{"compound": "amorphous InGaZnO4 of low density (5.24 g/cm³)", "system": "O atom (bonded to 1 In, 1 Ga and 2 Zn at 1.90 to 2.33 Å), defect-free, quenched sample 2", "method": "LAK on r²SCAN geometries", "remark": "such values missed their lab check; a learned potential made the glass", "¹⁷O quadrupole coupling constant (C_Q) [MHz]": 1.40}